First-principles data

Formula	Symmetry	System	Theory	Remark	Result
YCo(CN)6	P63/mmc	holes	r²SCAN+SOC	The holes are so heavy that they may hop rather than move in bands, which the calculation assumes	Seebeck coefficient at 900 K and a carrier concentration of 1e+18 cm⁻³ 811 μV K⁻¹; Seebeck coefficient at 900 K and a carrier concentration of 1e+19 cm⁻³ 613 μV K⁻¹; Seebeck coefficient at 900 K and a carrier concentration of 1e+20 cm⁻³ 415 μV K⁻¹; Seebeck coefficient at 900 K and a carrier concentration of 1e+21 cm⁻³ 217 μV K⁻¹
CoGe(BO3)2	R-3	-	r²SCAN+U	-	Co phonon band center 203 cm^-1; Ge phonon band center 282 cm^-1; B phonon band center 906 cm^-1; O phonon band center 557 cm^-1
BaPdTeO6	P312	-	DFT-HSE06	-	electronic dielectric constant 4.09; refractive index 2.02; optical birefringence 0.375; R (below E_g) 0.115; electronic contribution to the polarizability 16.7 Å³ per formula unit
In2Te3	Cc	-	r²SCAN+SOC	The undoped crystal's own electrons and holes change the coefficient by 10 μV/K or more up to 10¹⁸ per cm³ at 900 K, and the second set's often at heavier doping and lower temperature too. Those values hang on the gap, and on giving electrons and holes the same relaxation time. r2SCAN usually makes a gap too narrow. HSE06 gives these bands a gap of 1.03 eV	intrinsic electrical conductivity in the most conductive direction divided by the relaxation time at 600 K 0.0023 ×10¹⁸ per Ω m s; intrinsic electrical conductivity in the most conductive direction divided by the relaxation time at 900 K 0.047 ×10¹⁸ per Ω m s; second-highest principal conductivity over scattering time at 600 K without doping 0.0017 ×10¹⁸ per Ω m s; second-highest principal conductivity over scattering time at 900 K without doping 0.037 ×10¹⁸ per Ω m s; undoped conductivity-to-relaxation-time ratio in the third most conductive principal direction at 600 K 0.0015 ×10¹⁸ per Ω m s; undoped conductivity-to-relaxation-time ratio in the third most conductive principal direction at 900 K 0.034 ×10¹⁸ per Ω m s
La3O3S	R-3	-	DFT-r2SCAN	without LO-TO splitting	highest phonon wavenumber at q = 0 (without LO–TO splitting) 443 cm^-1
Cs2KTiF6	Immm	-	r²SCAN+U and HSE06	-	highest infrared-active longitudinal optical mode frequency 561 cm^-1
Ba5Ru2O10	C2221	-	DFT-r2SCAN	-	P_s 0.0 μC cm⁻²
Fe4Al	I4/m	-	DFT-r2SCAN	has imaginary modes	min. phonon freq. (imag. as negative) -64 cm^-1; ω_max 369 cm^-1
KNaAl2O(AsO4)2	Pnma	absolute temperature 300 K	DFT-r2SCAN	-	size of cubic forces relative to harmonic forces in per cent for classical thermal motion 15; four-phonon percentage of the total scattering rate of heat-carrying phonons 18; tunnelling contribution as a percentage of thermal conductivity 51
Rb3PdF5	P4/mbm	-	DFT-HSE06	-	electronic dielectric constant 2.21; refractive index 1.49; optical birefringence 0.024; R (below E_g) 0.038; electronic contribution to the polarizability 12.1 Å³ per formula unit
BaAl(BO3)F2	P-62c	-	DFT-r2SCAN	-	√⟨u²⟩ per Cartesian component for Ba at 298 K 0.088 angstrom; √⟨u²⟩ per Cartesian component for Al at 298 K 0.077 angstrom; √⟨u²⟩ per Cartesian component for B at 298 K 0.079 angstrom; √⟨u²⟩ per Cartesian component for O at 298 K 0.093 angstrom; √⟨u²⟩ per Cartesian component for F at 298 K 0.111 angstrom
TaPt2	Cmcm	-	PBEsol+SOC	-	Δ_SC 0.015 meV; London penetration depth λ_L 59 nm; superconducting coherence length 4900 nm; phonon-enhanced Sommerfeld coefficient 3.6 mJ/(K² mol of formula units); N(E_F) for both spins 0.37 per eV per atom; plasma frequency 3.9 eV